Computed values

Q: What does revPBE+D3(BJ) give for a neutral missing La atom in LaTeCl (#62) (calculated in a cell of 24 atoms) (remark: doubtful)?
A: The total spin magnetic moment of the cell is 1.091 μB.

Q: What does PBEsol give for a neutral Ca interstitial in Ca6MnN5 (#193) (calculated in a cell of 24 atoms)?
A: The total spin magnetic moment of the cell is 6.001 μB and the max. atomic spin moment m_s is 2.031 μB.

Q: What does PBE give for a neutral missing Y atom in M'-YTaO4 (calculated in a cell of 24 atoms)?
A: The total spin magnetic moment of the cell is 3 μB and the max. atomic spin moment m_s is 0.428 μB.

Task: estimate the r2SCAN+rVV10 result for a neutral missing W atom (next to 6 S) in W2Mo2S5Se3 (#156) (calculated in a cell of 48 atoms) (remark: doubtful: the moment doesn't fit the electron count, so bands are partly filled on this k-mesh).
Answer: total spin magnetic moment of the cell 1.329 μB and max. atomic spin moment m_s 0.100 μB

Q: What does PBE give for a neutral Ge vacancy (site 1 of 3) in Sn5SiGe6 (P31m) (36-atom cell) (remark: doubtful)?
A: The total spin magnetic moment of the cell is 0.250 μB and the max. atomic spin moment m_s is 0.073 μB.

Task: estimate the LDA result for a Pb-for-In substitution in ScInAlN3 (#156) (substituted fraction x = 1/4) (remark: doubtful: the moment doesn't fit the electron count, so bands are partly filled on this k-mesh).
Answer: total spin magnetic moment of the cell 0.615 μB and max. atomic spin moment m_s 0.131 μB

Q: What does r2SCAN give for a neutral Na vacancy (6-fold site) in Na2SO4 (Cmcm) (28-atom cell)?
A: The total spin magnetic moment of the cell is 1 μB and the max. atomic spin moment m_s is 0.128 μB.

Q: What does r2SCAN+D3(BJ)-ATM give for a Hg-for-Ga substitution (site 2 of 5) in Ga5Al3N8 (#156) (substituted fraction x = 1/15)?
A: The total spin magnetic moment of the cell is 0.999 μB and the max. atomic spin moment m_s is 0.233 μB.

Task: estimate the PBE result for a Cu-for-Ni substitution (site 2 of 2) in Cs2Ni3P2I2 (#42) (8.33% Cu substitution).
Answer: total spin magnetic moment of the cell 1 μB and max. atomic spin moment m_s 0.250 μB

Task: estimate the r2SCAN result for a neutral Cs interstitial in vacancy-ordered double perovskite Cs2MoCl6 (calculated in a cell of 36 atoms).
Answer: total spin magnetic moment of the cell 9 μB and max. atomic spin moment m_s 1.654 μB

Task: estimate the PBEsol result for a neutral Lu vacancy in zircon-type LuPO4 (I41/amd) (36-atom cell).
Answer: total spin magnetic moment of the cell 3 μB and max. atomic spin moment m_s 0.310 μB

Q: What does r2SCAN give for Ge substituting for Ga (site 1 of 2) in beta-Ga2Se3 (Cc) (8.33% Ge) (remark: doubtful: the moment doesn't fit the electron count, so bands are partly filled on this k-mesh)?
A: The total spin magnetic moment of the cell is 0.898 μB and the max. atomic spin moment m_s is 0.154 μB.